We ran PBEsol+DMFT on AuInNi2Sn4 in P-3m1 (biaxially strained by -1% in the (11-20) plane) and found that its maximum dynamically screened moment of a d shell in the paramagnetic state is 0.035 Bohr magnetons, its instantaneous d-shell moment (maximum over sites) is 0.942 Bohr magnetons and its QP mass enhancement is 1.089.
When Zr3PtNiZnAl3 in P-6 is calculated with PBEsol+DMFT, the maximum dynamically screened moment of a d shell in the paramagnetic state is 0.018 Bohr magnetons, the instantaneous d-shell moment (maximum over sites) is 1.007 Bohr magnetons and the QP mass enhancement is 1.016.
We ran PBEsol+DMFT on Ca2CoNi3P4 in P-4m2 and found that its maximum dynamically screened moment of a d shell in the paramagnetic state is 0.443 Bohr magnetons, its instantaneous d-shell moment (maximum over sites) is 1.456 Bohr magnetons and its QP mass enhancement is 1.406.
We ran PBEsol+DMFT on MoN4W3 in Pmm2 and found that its maximum dynamically screened moment of a d shell in the paramagnetic state is 0.084 Bohr magnetons, its instantaneous d-shell moment (maximum over sites) is 1.715 Bohr magnetons and its QP mass enhancement is 1.045.
When HNbSSe in R3m is calculated with PBEsol+DMFT, the maximum dynamically screened moment of a d shell in the paramagnetic state is 0.020 Bohr magnetons and the instantaneous d-shell moment (maximum over sites) is 1.652 Bohr magnetons.
When CoMoPt2 in P4/mmm is calculated with PBEsol+DMFT, the maximum dynamically screened moment of a d shell in the paramagnetic state is 0.506 Bohr magnetons, the instantaneous d-shell moment (maximum over sites) is 1.849 Bohr magnetons and the QP mass enhancement is 1.452.
We ran PBEsol+DMFT on SnTi3 in Pm-3m (biaxially strained by +0.8% in the (001) plane) and found that its maximum dynamically screened moment of a d shell in the paramagnetic state is 0.398 Bohr magnetons, its instantaneous d-shell moment (maximum over sites) is 1.705 Bohr magnetons and its QP mass enhancement is 1.356.
We ran PBEsol+DMFT on Mn7CuN2 in P4/mmm and found that its maximum dynamically screened moment of a d shell in the paramagnetic state is 3.905 Bohr magnetons and its instantaneous d-shell moment (maximum over sites) is 3.991 Bohr magnetons.